Simulation summary

| crystal | method | remark | result |
|---|---|---|---|
| amorphous Al40Hf34La26 oxide | r2SCAN+rVV10 | a learned potential made the glass | dens. 6.396 g/cm3; elastic modulus 117 GPa; average cation coordination 5.77; average distance between bonded atoms 2.143 Å; formation energy -3.55 eV atom⁻¹ |
| amorphous Hf56Ta44 oxide | r2SCAN+rVV10 | a learned potential made the glass | dens. 8.395 g/cm3; elastic modulus 108 GPa; average cation coordination 5.98; average distance between bonded atoms 2.043 Å; formation energy -3.38 eV atom⁻¹ |
| hafnium titanium strontium oxide glass (Ti/(Hf+Ti+Sr) = 0.24, Sr/(Hf+Ti+Sr) = 0.06) | r2SCAN+rVV10 | a learned potential made the glass | dens. 7.994 g/cm3; elastic modulus 141 GPa; average cation coordination 6.37; average distance between bonded atoms 2.114 Å; formation energy -3.62 eV atom⁻¹ |
| Nb-Ta-O glass (cation ratio Nb:Ta = 51:49) | r2SCAN+rVV10 | a learned potential made the glass | dens. 5.735 g/cm3; elastic modulus 81.6 GPa; average cation coordination 5.65; average distance between bonded atoms 1.959 Å; formation energy -2.92 eV atom⁻¹ |
| amorphous Ga91Zn9 oxide | r2SCAN+rVV10 | a learned potential made the glass | dens. 5.347 g/cm3; elastic modulus 119 GPa; average cation coordination 4.69; average distance between bonded atoms 1.907 Å; formation energy -1.97 eV atom⁻¹ |
| hafnium aluminum oxide glass (Hf0.79Al0.21O1.895) | r2SCAN+rVV10 | a learned potential made the glass | dens. 8.353 g/cm3; elastic modulus 150 GPa; average cation coordination 6.02; average distance between bonded atoms 2.061 Å; formation energy -3.62 eV atom⁻¹ |
| HfZrAlON glass (17 at.% Hf, 11 at.% Zr, 7.4 at.% Al, 60.1 at.% O and 4.5 at.% N) | r2SCAN+rVV10 | a learned potential made the glass | dens. 7.238 g/cm3; elastic modulus 138 GPa; average cation coordination 6.02; average distance between bonded atoms 2.070 Å; formation energy -3.45 eV atom⁻¹ |
| S-As-Sb-Ge glass (23 at.% As, 23 at.% Sb and 14 at.% Ge, balance S) | r2SCAN+rVV10 | a learned potential made the glass | dens. 4.159 g/cm3; elastic modulus 22.9 GPa; average atomic coordination 2.78; average distance between bonded atoms 2.467 Å; formation energy -0.0967 eV atom⁻¹ |
| Zr-Hf-Ge-O glass (cation ratio Zr:Hf:Ge = 49:43:8) | r2SCAN+rVV10 | a learned potential made the glass | dens. 7.157 g/cm3; elastic modulus 141 GPa; average cation coordination 6.36; average distance between bonded atoms 2.104 Å; formation energy -3.53 eV atom⁻¹ |
| amorphous Sb17Ge5Se58Te20 | r2SCAN+rVV10 | a learned potential made the glass | dens. 4.982 g/cm3; elastic modulus 18.0 GPa; average distance between bonded atoms 2.586 Å; formation energy -0.0610 eV atom⁻¹ |
| amorphous Ta33Nb30Ti25Ga12 oxide | r2SCAN+rVV10 | a learned potential made the glass | dens. 5.357 g/cm3; elastic modulus 84.1 GPa; average cation coordination 5.42; average distance between bonded atoms 1.939 Å; formation energy -2.92 eV atom⁻¹ |
| silicon boron zirconium oxide glass (B/(Si+B+Zr) = 0.25, Zr/(Si+B+Zr) = 0.23) | r2SCAN+rVV10 | a learned potential made the glass | dens. 2.893 g/cm3; elastic modulus 60.9 GPa; average cation coordination 4.16; average distance between bonded atoms 1.716 Å; formation energy -3.00 eV atom⁻¹ |
| bismuth zirconium tantalum oxide glass (Zr/(Bi+Zr+Ta) = 0.23, Ta/(Bi+Zr+Ta) = 0.22) | r2SCAN+rVV10 | a learned potential made the glass | dens. 7.849 g/cm3; elastic modulus 67.8 GPa; average cation coordination 5.68; average distance between bonded atoms 2.189 Å; formation energy -2.36 eV atom⁻¹ |
| amorphous Hf90Al10 oxynitride with 7% N | r2SCAN+rVV10 | a learned potential made the glass | dens. 9.186 g/cm3; elastic modulus 162 GPa; average cation coordination 6.17; average distance between bonded atoms 2.090 Å; formation energy -3.54 eV atom⁻¹ |
| As-Te-Se glass (36 at.% Te and 14 at.% Se, balance As) | r2SCAN+rVV10 | a learned potential made the glass | dens. 5.113 g/cm3; elastic modulus 19.1 GPa; average atomic coordination 2.53; average distance between bonded atoms 2.572 Å; formation energy 0.0817 eV atom⁻¹ |
| IGTO glass (In:Ga:Sn = 41:39:20) | r2SCAN+rVV10 | a learned potential made the glass | dens. 6.227 g/cm3; elastic modulus 115 GPa; average cation coordination 5.31; average distance between bonded atoms 2.048 Å; formation energy -1.86 eV atom⁻¹ |